Calculated properties

1. V-Ir compound V₃Ir (space group Fm3̄m), (1 1 0) surface plane, 6.3 Å thin film: GAM work function 4.50 eV
2. Y2TeSe (space group P63/mmc): optPBE-vdW (remark: doubtful: it includes the strain energy of another functional's geometry) formation energy -1.62 eV per atom
3. Pb₅SSe₃Te (space group Cm), neutral lead-on-selenium antisite (Pb_Se) (site 1 of 3), 30-atom cell, μi = μi(pure element): DFT (PBEsol) (remark: doubtful) formation energy 2.47 eV
4. molybdenum bismuth fluoride MoBiF₆ (space group R3̄), (101̄0) surface plane, 4.9 Å thin film: HSE06 hybrid DFT ionization potential 6.34 eV
5. W₃GeSi₅ (space group I4mm), (1 1 0) surface plane, 4.6 Å thin film: r2SCAN+SOC work function 4.44 eV
6. FrRuF6 (space group R-3m), (11-20) surface, 4.1 Å film: HSE06 hybrid DFT net magnetic moment 0.38 μB per atom
7. cobalt niobium germanide CoNbGe₂ (space group P4/nmm), (1 0 0) surface plane, 7.4 Å thin film: r2SCAN meta-GGA surface energy 1.89 J/m²
8. Zn2GeO4 (space group R-3): HSE06 hybrid DFT (remark: doubtful: it includes the strain energy of another functional's geometry) formation energy -1.67 eV per atom
9. cesium chromium selenide CsCrSe₂ (space group R3̄m): r2SCAN meta-GGA largest spin moment on one atom 3.162 μB
10. Al₂NP (space group P3m1), tin substitutional on phosphorus (Sn_P) (site 2 of 2), site fraction 1/8: DFT-LDA (remark: doubtful) net spin moment of the cell 0.017 μB, largest spin moment on one atom 0.001 μB
11. Pt-In compound Pt₃In₂ (space group P6₃/mmc), rhodium substitutional on platinum (Rh_Pt), site fraction 1/24: r2SCAN+rVV10 density of states within about 0.4 eV of the Fermi level 0.267 states/eV per atom
12. Sc-Mo-Ga compound Sc₂MoGa₅ (space group I4mm): DFT (PBEsol) lowest optical phonon at the zone centre (negative if imaginary) 68.23 cm⁻¹